Calculated properties

crystal  space group  system  functional  remark  result
Ti$_2$AlN  P6$_3$/mmc  MAX-phase structure, in tension along [10-10], other stresses relaxed  r2SCAN meta-GGA  -  length of the most stretched Ti–N bond at 12.5% tensile strain 2.257 angstrom; length of the most stretched Ti–N bond at 15% tensile strain 2.310 angstrom; length of the most stretched Ti–N bond at 17.5% tensile strain 2.368 angstrom; length of the most stretched Ti–N bond at 20% tensile strain 2.428 angstrom; length of the most stretched Ti–N bond at 22.5% tensile strain 2.486 angstrom; length of the most stretched Ti–N bond at 25% tensile strain 2.546 angstrom
monoclinic ZrO$_2$  P2$_1$/c  Hf-on-Zr substitution neighboring a Si-on-Zr substitution (Hf$_{\mathrm{Zr}}$–Si$_{\mathrm{Zr}}$), charge -1, spin 1/2, about C1 symmetry, nucleus: O with 1 Si at 1.66 Å, 1 Hf at 2.12 Å and 1 Zr at 2.22 Å, 1.66 Å from the atom with the most spin  HSE06 hybrid DFT  -  ¹⁷O HFC principal value A$_{ii}$ (lowest in magnitude) -53.5 MHz; ¹⁷O principal hyperfine coupling constant (middle by magnitude) -55.0 MHz; largest-magnitude principal value of the ¹⁷O hyperfine tensor -80.6 MHz; core spin-polarisation contribution to A$_{iso}$(¹⁷O) 5.55 MHz
α-cristobalite SiO$_2$(101) surface with 4.9 single silanol groups per nm²  -  band of the O-H stretch of weakly hydrogen-bonded OH bonded to Si (the higher in wavenumber of 2 such; 2 modes per cell) at the reacting site before the step O-HfCl3* + O → O-HfOCl2* + Cl (earlier: HfCl4 binds at O-H and loses Cl as HCl), 1.6 nm² cell  DFT (PBEsol)  -  average interatomic distance in the bonds that stretch 0.978 angstrom
cubic Y$_2$O$_3$  Ia$\bar{3}$  Zn-on-Y substitution (Zn$_{\mathrm{Y}}$), charge 0, spin 1/2, on the Y site with 6 O at a mean 2.28 Å, about C1 symmetry, nucleus: O with 3 Y at 2.26 to 2.37 Å, with the most spin  HSE06 hybrid DFT  a lower, rearranged state exists  isotropic ¹⁷O HFCC -41.9 MHz; anisotropic ¹⁷O hyperfine coupling constant b (A∥ = a + 2b) -122 MHz; ¹⁷O C$_Q$ -14.9 MHz; η$_{EFG}$ 0.06; local spin population from Voronoi analysis 0.835 electrons; l = 0 projected spin population in the atom's PAW sphere 0.011 electrons
Cl-covered Ge(001)-2×1  -  reaction GeCl2(g) + Cl* → GeCl3* (insertion in a surface bond) at a surface Ge atom, 2.56 nm² cell  r2SCAN+rVV10  -  TS distance between the two Ge atoms that become bonded 2.65 angstrom; R(Ge-Cl) in the transition-state geometry, new bond 2.50 angstrom; d(Ge–Cl) at the TS (bond cleaved) 2.49 angstrom; minimum possible magnitude of the imaginary frequency at the saddle point 93 cm⁻¹
a-InGaZnO$_4$ (low density, 5.53 g/cc)  -  O atom (bonded to 1 In and 2 Ga; 3.82 Å from the defect) at two interstitial H from a split H2 (charge 0; as one H on metal and a hydroxyl; the metals nearest to either H are Zn at 1.7 Å, Zn at 1.7 Å, Zn at 2.3 Å, Ga at 2.4 Å and Ga at 2.6 Å)  HSE06 on r2SCAN geometries  such values missed their lab check; a learned potential made the glass  nuclear quadrupole coupling constant C_Q of ¹⁷O 5.71 MHz
monoclinic As2Se3  P21/c  interstitial O, in the growth that favours it most, with chemical potentials relative to the elements of -1.94 eV for O  r2SCAN+rVV10 with HSE06 band edges  a lower state may be missing; the guest may have taken a host atom's site; not checked against measurements  formation energy (charge +2, Fermi level at VBM) 0.47 eV
elementary step *PH → *H + *P on the Co/Si-terminated (110) surface of CoSi$_2$  -  -  r2SCAN+rVV10//rev-vdW-DF2  not checked against measurements  ΔE of reaction with adsorbates at infinite separation -0.58 eV
aqueous cleavage of the Si-O bond of Si(SiH3)3-OH (a cluster model of silicon) by water (helped by H3PO4)  -  3 further explicit waters, etchant at 1 mol/L, direct path with no adduct  ωB97M-V/SMD//B3LYP-D4  this method missed its lab check  gas-phase electronic contribution to ΔG‡ at 25 °C 20.6 kJ/mol; implicit solvation contribution to the free energy barrier at 25 °C -10.5 kJ/mol; ZPE part of the Gibbs barrier (25 °C) 4.3 kJ/mol; thermal enthalpy part of the Gibbs energy barrier at 25 °C -2.3 kJ/mol; entropic contribution (−TΔS‡) to the Gibbs free energy of activation at 25 °C 61.1 kJ/mol
amorphous phase of In-Ga-Zn-O with 1:1:4 cation stoichiometry  -  O atom (neighbours Zn at 1.96 Å (which has 4 O), In at 2.09 Å (4 O), In at 2.12 Å (4 O), Zn at 2.45 Å (4 O); 2.56 Å from the defect) at an O vacancy holding one H (charge +1; as H on metal; the missing O was bonded to 1 In, 1 Ga and 2 Zn; nearest metals Ga at 1.8 Å, Zn at 2.0 Å, In at 2.5 Å, Zn at 2.6 Å and Ga at 3.2 Å)  LAK ΔSCF on r2SCAN geometries  not checked against measurements; a learned potential made the glass; without the cell's charged background, about 0.2 eV higher per unit of positive charge  O 1s binding energy relative to the average for oxygen in the defect-free film 0.92 eV
bare iridium (111) substrate  -  band of the antisymmetric deformation of CH3 bonded to N (the lower in wavenumber of 2 such; one mode per cell) at the reacting site before the step NMe2* + H* → HNMe2 (earlier: HNMe2 dissociates at a bond to H), 1.0 nm² cell  DFT (PBEsol)  not checked against measurements  IR band intensity per simulation cell (electric field along the surface normal) 0.0 km/mol
monoclinic HfO$_2$  P2$_1$/c  Ba-on-Hf substitution neighboring a Ta-on-Hf substitution (Ba$_{\mathrm{Hf}}$–Ta$_{\mathrm{Hf}}$), charge 0, spin 1/2, about C1 symmetry, nucleus: Ta with 7 O at 1.85 to 2.24 Å, part of the defect, 4.68 Å from the atom with the most spin  HSE06 hybrid DFT  this charge is never the stable one  local spin population from Voronoi analysis 0.000 electrons
V_Ga near the interface of SiO$_2$ with the (1$\bar{1}$00) face of GaN  -  6.3 Å into the GaN from interface 1, at a site bonded to 4 N  HISS  one site in one model; the same calculation in HSE06 missed its lab check  0/-1 CTL relative to the GaN VBM 1.72 eV; -1/-2 CTL relative to the GaN VBM 2.31 eV; -2/-3 CTL relative to the GaN VBM 2.84 eV
MgO  Fm-3m  Na on Mg's site, charge -1  r2SCAN meta-GGA  such values missed their lab check, which had only other elements; the frozen core may make Mg's shifts 10 to 20% too large  Mg 2p binding-energy shift from the defect-free crystal in the initial-state approximation (average of 9 atoms 2.9 Å from the defect center) -0.39 eV; Mg 2p binding-energy shift from the defect-free crystal in the initial-state approximation (average of 2 atoms 4.2 Å from the defect center) -0.53 eV
(2×1)-reconstructed Si(100) surface with each dimer atom capped by one F  -  surface F atom (bonded to Si, and to Ta of the adsorbate; 0.2 Å above the adsorbate-free surface's top heavy atom) beside intact adsorbed Ta(NMe2)5, coverage 0.85 per nm²  HSE06 ΔSCF on r2SCAN+rVV10 geometries  its lab check passed, but had no case like this; at best metastable, as a reacted form is lower  F 1s BE (vs. E$_{vac}$ of the adsorbate-free surface, one-point calibration to experiment) 690.61 eV
hydroxylated α-Al$_2$O$_3$(0001) termination with 15.3 μ-OH/nm²  -  Ta atom (in Cl3Ta; bonded to 3 Cl, and to 3 O of the surface) of the adsorbed product of the step O-H* + O-TaCl4* → (O)2TaCl3* + HCl (earlier: TaCl5 binds at O-H and loses Cl as HCl), coverage 0.73 per nm²  HSE06 ΔSCF on r2SCAN+rVV10 geometries  its lab check passed, but had no case like this; its calibration, in a metal, may not carry over; the product may have lower forms; less sure for a transition metal in a compound  Ta 4f7/2 BE (vs. E$_{vac}$ of the adsorbate-free surface, one-point calibration to experiment) 30.67 eV